Calculated properties

[r²SCAN] GaB3Sb4 (#25): density = 5.979 g/cm³, mean distance to the nearest neighbour = 2.329 Å, lattice constant a = 3.844 Å, lattice constant b = 7.758 Å, lattice constant c = 5.487 Å, mean distance from B to its 4 nearest neighbours = 2.314 Å